Task: estimate the r2SCAN result for the (401) surface plane of barium zinc antimonide (BaZnSb$_2$) in Pnma.
Answer: surface energy 0.44 J/m²

Task: estimate the HSE06 result for lithium lanthanum aluminum oxide (LiLa$_4$AlO$_8$) in Cmmm.
Answer: net magnetic moment 0.00 μB per atom